Computed values

Si(100)-(2×1), with one NH2 and one H on each dimer, and every NH2 on the same side of the row, F atom (bonded to Si of the surface; one of 3 alike) of reacted ClF3 (split into Cl (on Si) and 3 × F (on Si)), coverage 0.85 per nm² by HSE06 ΔSCF on r2SCAN+rVV10 geometries (remark: not checked against measurements; other products may be lower) => core-level F 1s binding-energy shift (relative to F bonded to Cl in gaseous ClF3, a mean over 3 such atoms) -3.86 eV
bare C54-TiSi2(001), F atom (in F4Ta; bonded to Ta, and to Ti of the surface; one of 2 alike) of reacted TaF5 (split into F4Ta (on Si and Ti) and F (on Ti)), coverage 0.64 per nm² by PBEsol ΔSCF on r2SCAN+rVV10 geometries (remark: not checked against measurements; the thin slab distorts; the surface is metastable, as it has a lower form; other products may be lower) => core-level F 1s binding-energy shift (relative to F bonded to Ta in gaseous TaF5, a mean over 5 such atoms, after adding the adsorbate-free surface's work function) -3.98 eV
bare Pt(111) slab, F atom (bonded to Pt of the surface; one of 2 alike) of reacted NF3 (split into FN (on Pt) and 2 × F (on Pt)), coverage 0.94 per nm² by RPBE ΔSCF on r2SCAN+rVV10 geometries (remark: not checked against measurements; other products may be lower) => core-level F 1s binding-energy shift (relative to F bonded to N in gaseous NF3, after adding the adsorbate-free surface's work function) -7.62 eV
bare Al(111) slab, F atom (in C4F4; bonded to C; one of 4 alike) of reacted hexafluorobutadiene (split into 2 × F (on Al) and C4F4 (on Al)), coverage 0.91 per nm² by RPBE ΔSCF on r2SCAN+rVV10 geometries (remark: not checked against measurements; other products may be lower) => core-level F 1s binding-energy shift (relative to F bonded to C in gaseous C4F6, a weighted mean over 6 such atoms, after adding the adsorbate-free surface's work function) -4.70 eV